HSE06 hybrid DFT run on Mo2S3Se3Ti in R3, fixed Zr2TiS3Se3 cell finished: largest atomic spin magnetic moment = 1.743 μ_B
DFT (PBEsol) run on KLuS2 in R-3m, fixed KInS2 cell finished: lowest ω_opt(Γ) (< 0 if imaginary) = 103.1 cm⁻¹